Simulation summary

HSE06 predicts that a substitutional nitrogen impurity at the oxygen site in alpha-quartz silica (No. 154) (charge 0, spin 1/2, about C1 symmetry, nucleus: O with 2 Si at 1.61 Å, 2.79 Å from the atom with the most spin) has a ¹⁷O hyperfine coupling (Axx + Ayy + Azz)/3 of 1.03 MHz, an anisotropic ¹⁷O hyperfine coupling constant b (A∥ = a + 2b) of -0.63 MHz, a nuclear quadrupole coupling constant of ¹⁷O of -5.34 MHz, a quadrupole asymmetry parameter of 0.23, a spin density integrated over the atom's Voronoi cell of 0.002 electrons and a site-projected net spin of p character (PAW sphere) of 0.002 electrons.